trigonal Ti₅Ni₇ [P3̄m1] by PET-OMat-S (machine-learned potential) → B0 165 GPa
hexagonal Co₂PdNi [P6̄m2] by PBEsol → B0 221 GPa
rhombohedral Y₅Sc₃P₈ [R3̄m] by r²SCAN → B0 93 GPa
orthorhombic NiPt₂AgCu₄ [Pmm2] by EAM (force field) → B0 141 GPa
tetragonal LaAu₂GaSi [P4/nmm] by PET-MAD-S 1.6 (machine-learned potential) → B0 102 GPa
monoclinic MgCdZn₂Si₂O₈ [Pm] by PBEsol → B0 188 GPa
orthorhombic Fe₃CoNi₁₂ [Amm2] by SevenNet-0 (machine-learned potential) → B0 185 GPa
monoclinic ZrReS₄ [C2/m] by rVV10 → B0 44 GPa